DFT results

Formula & Space group & Case & Method & Remark & Result \\
\hline
Cl2 Cs2 F4 Rh1(100) slab & I4/mmm & 13.8 Å thick film & DFT-r2SCAN & - & electron affinity (EA) 6.28 eV \\
zinc telluride (ZnTe) & - & P_Zn, substituted fraction x = 1/16 & GAM & doubtful & cell spin magnetic moment 0.986 Bohr magnetons; maximum spin magnetic moment on a single atom 0.298 Bohr magnetons \\